Calculated properties

With r2SCAN+rVV10, we obtain for the band of the umbrella of CH3 bonded to N (2 modes per cell) at the reacting site before the step O-H* + (O)2Hf(NEtMe)2* → (O)3Hf(NEtMe)* + HNEtMe (earlier: Hf(NEtMe)4 binds at O-H and loses NEtMe as HNEtMe, then the grafted group loses NEtMe as HNEtMe to another O-H) on amorphous SiO2 surface with 4.1 OH groups per nm² (1.5 nm² cell) (remark: such values missed their lab check in r2SCAN+rVV10; one small patch, and a learned potential made the glass) a harmonic wavenumber (intensity-weighted mean) of 1438 cm-1.